crystal  space group  case  method  calculated electronic band gap [eV]  expt.
hexagonal SrNiO$_{3}$  P6$_{3}$/mmc  start: r²SCAN  GW (G₀W₀@r²SCAN)  2.8  -
Ba2 Co1 Cu2 O2 S2  I4/mmm  -  HSE06 hybrid DFT  2.4  -
CuCd6  Cmcm  -  r2SCAN meta-GGA  0.0  -
tetragonal Ru$_{2}$Si$_{3}$  -  -  HSE06 hybrid DFT  0.9  band gap 0.44 eV (tetragonal, high-temperature phase, above 1200 K, high-temperature resistivity)
Bi1 Li1 O3  Pccn  start: r²SCAN  GW (G₀W₀@r²SCAN)  1.7  band gap 1.63 eV
O4 Pb1 Zr1  I4$_{1}$/a  -  r2SCAN meta-GGA  2.0  -
Nb8 O32 Ti1 Y7  C2  -  r²SCANh  2.2  -
Cd1 Ge1 O6 Te1  P312  -  HSE06 hybrid DFT  3.8  -
Al1 Se3 Y1  Pm  -  HSE06 hybrid DFT  2.5  -
Cd2 Hg1 O3  Immm  -  HSE06 hybrid DFT  0.0  -
Cr1 Hg11 Mg4 S16  I$\bar{4}$2m  -  HSE06 hybrid DFT  1.1  -
Ba1 O6 V2  C222  -  HSE06 hybrid DFT  4.3  -